Computed values

anisotropic Eliashberg theory in r²SCAN run on NiBe2Al4 [Cmcm] finished: superconducting temperature by anisotropic Eliashberg theory in r2SCAN = 0.7 K